Crystal  Space group  System  Method  Result
Li-Au compound Li3Au5  Cmmm, orthorhombic  -  r²SCAN  shear modulus 20 GPa; Young's modulus of elasticity 56 GPa
indium gallium aluminum arsenide (In2Ga7AlAs10)  P1, triclinic  -  r2SCAN+rVV10  cell volume per atom 23.5 A^3/atom
BaSrCoUO6  P-1, triclinic  -  r2SCAN+U, without spin-orbit coupling, at 300 K  m*_DOS,e 39.17 m0; hole density-of-states effective mass 2.98 m0
La-Os-Al compound LaOsAl2  Cmcm, orthorhombic  -  GGA-PBEsol  cell volume per atom 20.0 A^3/atom
BeGaAsTe  R3m, rhombohedral  point defect H_i  the study of a defect (r2SCAN, against HSE06's band edges)  energy of formation of the defect with the Fermi energy at the gap centre, in the growth limit that favours it 2.01 eV
PdZr8P4Se8  R3m, rhombohedral  -  r²SCAN  cell volume per atom 22.3 A^3/atom
Ni-Ga-Sn compound Ni2GaSn  P21, monoclinic  -  r2SCAN+rVV10  compression modulus 144 GPa
Sc4Ge7Cl  Cmcm  -  r2SCAN+rVV10  E_form -0.81 eV atom⁻¹